Simulation summary

zinc-blende GaAs, Irᵢ center, ground-state configuration in each charge state / HSE06 / defect level E(0/-1) − E_v, hydrostatic strain with ΔV/V₀ = -1.5% 1.041 eV / defect level E(0/-1) − E_v, hydrostatic strain with ΔV/V₀ = +1.5% 1.054 eV / defect level (0/-1) above E_v with -2% biaxial strain in the (001) plane, in the energetically preferred orientation 0.983 eV / defect level (0/-1) above E_v with +2% biaxial strain in the (001) plane, in the energetically preferred orientation 0.924 eV / ε(0/-1) − E_VBM for the lowest-energy orientation under [110] uniaxial stress at -1% strain 1.002 eV / ε(0/-1) − E_VBM for the lowest-energy orientation under [110] uniaxial stress at +1% strain 1.012 eV
θ-Al₂O₃, Hf_Al-Hf_Al pair, ground-state configuration in each charge state / HSE06 (remark: the supercell may bias an open shell's anisotropy; not checked against measurements) / defect level E(+1/0) − E_v, hydrostatic strain with ΔV/V₀ = -1.5% 5.196 eV / defect level E(+1/0) − E_v, hydrostatic strain with ΔV/V₀ = +1.5% 5.243 eV / ε(+1/0) − E_VBM at -2% biaxial (001) strain 5.356 eV / ε(+1/0) − E_VBM at +2% biaxial (001) strain 5.097 eV / thermodynamic transition level ε(+1/0) relative to the valence band maximum, uniaxial stress along [100] giving -1% strain 5.176 eV / thermodynamic transition level ε(+1/0) relative to the valence band maximum, uniaxial stress along [100] giving +1% strain 5.269 eV
4H-SiC, C_Si-P_Si pair, ground-state configuration in each charge state / HSE06 (remark: not checked against measurements) / defect level E(+1/-1) − E_v, hydrostatic strain with ΔV/V₀ = -1.5% 3.028 eV / defect level E(+1/-1) − E_v, hydrostatic strain with ΔV/V₀ = +1.5% 2.906 eV / ε(+1/-1) − E_VBM at +2% biaxial (001) strain 2.639 eV / ε(+1/-1) − E_VBM for the lowest-energy orientation under [100] uniaxial stress at -1% strain 2.888 eV / ε(+1/-1) − E_VBM for the lowest-energy orientation under [100] uniaxial stress at +1% strain 2.849 eV
m-HfO₂, Wᵢ center, ground-state configuration in each charge state / HSE06 (remark: the supercell may bias an open shell's anisotropy; not checked against measurements) / defect level E(+2/+1) − E_v, hydrostatic strain with ΔV/V₀ = -1.5% 3.936 eV / defect level E(+2/+1) − E_v, hydrostatic strain with ΔV/V₀ = +1.5% 3.843 eV / ε(+2/+1) − E_VBM at -2% biaxial (001) strain 3.771 eV / ε(+2/+1) − E_VBM at +2% biaxial (001) strain 4.002 eV / thermodynamic transition level ε(+2/+1) relative to the valence band maximum, uniaxial stress along [100] giving -1% strain 3.930 eV / thermodynamic transition level ε(+2/+1) relative to the valence band maximum, uniaxial stress along [100] giving +1% strain 3.821 eV
zinc-blende ZnS, Pb_Zn center, ground-state configuration in each charge state / HSE06 (remark: not checked against measurements) / defect level E(+1/0) − E_v, hydrostatic strain with ΔV/V₀ = -1.5% 1.131 eV / defect level E(+1/0) − E_v, hydrostatic strain with ΔV/V₀ = +1.5% 1.102 eV / ε(+1/0) − E_VBM at -2% biaxial (001) strain 1.071 eV / ε(+1/0) − E_VBM at +2% biaxial (001) strain 1.002 eV / thermodynamic transition level ε(+1/0) relative to the valence band maximum, uniaxial stress along [110] giving -1% strain 1.076 eV / thermodynamic transition level ε(+1/0) relative to the valence band maximum, uniaxial stress along [110] giving +1% strain 1.084 eV
wurtzite BeO (P6₃mc), B_Be-F_O pair, ground-state configuration in each charge state / HSE06 (remark: not checked against measurements) / defect level E(+1/0) − E_v, hydrostatic strain with ΔV/V₀ = -1.5% 6.222 eV / defect level E(+1/0) − E_v, hydrostatic strain with ΔV/V₀ = +1.5% 6.126 eV / ε(+1/0) − E_VBM at -2% biaxial (001) strain 6.213 eV / ε(+1/0) − E_VBM at +2% biaxial (001) strain 6.014 eV / ε(+1/0) − E_VBM for the lowest-energy orientation under [100] uniaxial stress at -1% strain 6.156 eV / ε(+1/0) − E_VBM for the lowest-energy orientation under [100] uniaxial stress at +1% strain 6.094 eV
C (Fd-3m), O_C-S_C pair, ground-state configuration in each charge state / HSE06 / defect level E(+2/+1) − E_v, hydrostatic strain with ΔV/V₀ = -1.5% 1.351 eV / defect level E(+2/+1) − E_v, hydrostatic strain with ΔV/V₀ = +1.5% 1.239 eV / defect level (+2/+1) above E_v with -2% biaxial strain in the (001) plane, in the energetically preferred orientation 0.872 eV / defect level (+2/+1) above E_v with +2% biaxial strain in the (001) plane, in the energetically preferred orientation 0.715 eV / ε(+2/+1) − E_VBM for the lowest-energy orientation under [110] uniaxial stress at -1% strain 1.206 eV / ε(+2/+1) − E_VBM for the lowest-energy orientation under [110] uniaxial stress at +1% strain 1.218 eV
periclase (MgO), Al_Mg-Ga_Mg pair, ground-state configuration in each charge state / HSE06 (remark: the pair may not be bound; not checked against measurements) / defect level E(+2/0) − E_v, hydrostatic strain with ΔV/V₀ = -1.5% 5.414 eV / defect level E(+2/0) − E_v, hydrostatic strain with ΔV/V₀ = +1.5% 5.220 eV / defect level (+2/0) above E_v with -2% biaxial strain in the (001) plane, in the energetically preferred orientation 5.439 eV / defect level (+2/0) above E_v with +2% biaxial strain in the (001) plane, in the energetically preferred orientation 5.122 eV / ε(+2/0) − E_VBM for the lowest-energy orientation under [110] uniaxial stress at -1% strain 5.313 eV / ε(+2/0) − E_VBM for the lowest-energy orientation under [110] uniaxial stress at +1% strain 5.216 eV
HfSiO4 (I41/amd), Y on Hf's site next to interstitial H, in its lowest form at each charge / HSE06 (remark: the pair may not be bound; not checked against measurements) / defect level E(0/-2) − E_v, hydrostatic strain with ΔV/V₀ = -1.5% 5.169 eV / defect level E(0/-2) − E_v, hydrostatic strain with ΔV/V₀ = +1.5% 5.114 eV / ε(0/-2) − E_VBM at -2% biaxial (001) strain 5.115 eV / ε(0/-2) − E_VBM at +2% biaxial (001) strain 5.149 eV / ε(0/-2) − E_VBM for the lowest-energy orientation under [100] uniaxial stress at -1% strain 5.133 eV / ε(0/-2) − E_VBM for the lowest-energy orientation under [100] uniaxial stress at +1% strain 5.144 eV
diamond cubic Si (Fd-3m), Sn_Si-Te_Si pair, ground-state configuration in each charge state / HSE06 / defect level E(+1/0) − E_v, hydrostatic strain with ΔV/V₀ = -1.5% 1.008 eV / defect level E(+1/0) − E_v, hydrostatic strain with ΔV/V₀ = +1.5% 1.046 eV / defect level (+1/0) above E_v with -2% biaxial strain in the (001) plane, in the energetically preferred orientation 0.864 eV / ε(+1/0) − E_VBM for the lowest-energy orientation under [110] uniaxial stress at -1% strain 0.932 eV / ε(+1/0) − E_VBM for the lowest-energy orientation under [110] uniaxial stress at +1% strain 0.972 eV
β-Si₃N₄ (P6₃/m), Al_Si-B_Si pair, ground-state configuration in each charge state / HSE06 (remark: the supercell may bias an open shell's anisotropy; its two charges lie on unlike sites or axes; not checked against measurements) / defect level E(0/-1) − E_v, hydrostatic strain with ΔV/V₀ = -1.5% 0.997 eV / defect level E(0/-1) − E_v, hydrostatic strain with ΔV/V₀ = +1.5% 1.083 eV / ε(0/-1) − E_VBM at -2% biaxial (001) strain 0.619 eV / ε(0/-1) − E_VBM at +2% biaxial (001) strain 1.540 eV / ε(0/-1) − E_VBM for the lowest-energy orientation under [100] uniaxial stress at -1% strain 1.025 eV / ε(0/-1) − E_VBM for the lowest-energy orientation under [100] uniaxial stress at +1% strain 1.167 eV
rutile GeO2 (P42/mnm), vanadium (V, which isn't a vacancy) on Ge's site, in its lowest form at each charge / HSE06 (remark: the supercell may bias an open shell's anisotropy; not checked against measurements) / defect level E(0/-1) − E_v, hydrostatic strain with ΔV/V₀ = -1.5% 2.782 eV / defect level E(0/-1) − E_v, hydrostatic strain with ΔV/V₀ = +1.5% 2.636 eV / ε(0/-1) − E_VBM at -2% biaxial (001) strain 2.846 eV / ε(0/-1) − E_VBM at +2% biaxial (001) strain 2.612 eV / thermodynamic transition level ε(0/-1) relative to the valence band maximum, uniaxial stress along [100] giving -1% strain 2.730 eV / thermodynamic transition level ε(0/-1) relative to the valence band maximum, uniaxial stress along [100] giving +1% strain 2.697 eV